Calculated properties

V2SeS3N6Cl4 (P1, No. 1) | optB88-vdW (remark: doubtful: it includes the strain energy of another functional's geometry) | energy of mixing from VS2N3Cl2 and VSe2N3Cl2 in the P-1 structure: -3.836 meV/atom